| compound | space group | method | remark | excess enthalpy over a mechanical mixture of P4/mmm Zr3PdZn2 and P4/mmm Ta3PdZn2 [meV atom⁻¹] |
|---|---|---|---|---|
| ZrTa2PdZn2 | I4mm | HSE06 | doubtful: the cell and its end members may not have kept one structure | 23.08 |